Computed values

clean aluminum (111) surface, ordered monolayer of the alcohol C18H38O (R-OH → RO* + ½ H2, R = octadecyl), packing density 4.15 molecules/nm², 2 per supercell | r²SCAN+rVV10 on rev-vdW-DF2 geometries (remark: not checked against measurements) | bare-surface work function Φ0: 4.15 eV
clean iridium (111) surface, ordered monolayer of the carboxylic acid C13H23F3O2 (R-COOH → RCOO* + ½ H2, R = 12,12,12-trifluorododecyl), packing density 3.14 molecules/nm², 1 per supercell | BEEF-vdW on rev-vdW-DF2 geometries (remark: not checked against measurements) | bare-surface work function Φ0: 5.72 eV
clean platinum (111) surface, ordered monolayer of the phosphonic acid C11H23O3P (R-PO(OH)2 → RPO3H* + ½ H2, R = undec-10-enyl), packing density 5 molecules/nm², 1 per supercell | optB88-vdW on rev-vdW-DF2 geometries (remark: not checked against measurements; noisy by about 0.05 eV) | bare-surface work function Φ0: 5.99 eV
bare Cu(110), ordered monolayer of the amine C10H6F17N (R-NH2 → RNH2*, R = 1H,1H,2H,2H-perfluorodecyl), 3.19 molecules per nm², 2 per cell | rev-vdW-DF2 (remark: not checked against measurements) | bare-surface work function Φ0: 4.73 eV
clean tantalum (110) surface, ordered monolayer of the sulfonic acid C12H26O3S (R-SO3H → RSO3* + ½ H2, R = dodecyl), packing density 5.21 molecules/nm², 2 per supercell | optB88-vdW on rev-vdW-DF2 geometries (remark: not checked against measurements; noisy by about 0.05 eV) | bare-surface work function Φ0: 4.99 eV
clean rhodium (111) surface, ordered monolayer of the carboxylic acid C12H24O3 (R-COOH → RCOO* + ½ H2, R = 11-hydroxyundecyl), packing density 4.02 molecules/nm², 1 per supercell | optB88-vdW on rev-vdW-DF2 geometries (remark: not checked against measurements; noisy by about 0.05 eV) | bare-surface work function Φ0: 5.46 eV
clean RuO2(110) surface, ordered monolayer of the sulfonic acid C4H10O3S (R-SO3H → RSO3* + H*, R = butyl, H* on a surface anion), packing density 3.4 molecules/nm², 2 per supercell | BEEF-vdW on rev-vdW-DF2 geometries (remark: not checked against measurements; r2SCAN+rVV10's magnetism here may be an artefact) | bare-surface work function Φ0: 5.79 eV
clean silver (111) surface, ordered monolayer of the thiol C11H25NS (R-SH → RS* + ½ H2, R = 11-aminoundecyl), packing density 5.56 molecules/nm², 2 per supercell | r²SCAN+rVV10 on rev-vdW-DF2 geometries (remark: not checked against measurements) | bare-surface work function Φ0: 4.53 eV
clean titanium (0001) surface, ordered monolayer of the amine C4H11N (R-NH2 → RNH2*, R = butyl), packing density 3.85 molecules/nm², 2 per supercell | optB88-vdW on rev-vdW-DF2 geometries (remark: not checked against measurements; r2SCAN+rVV10's magnetism here may be an artefact; noisy by about 0.05 eV) | bare-surface work function Φ0: 4.58 eV
bare θ-TaN(0001), Ta termination, ordered monolayer of the amine C4H11N (R-NH2 → RNH2*, R = butyl), packing density 3.84 molecules/nm², 2 per supercell | rev-vdW-DF2 (remark: not checked against measurements) | bare-surface work function Φ0: 5.26 eV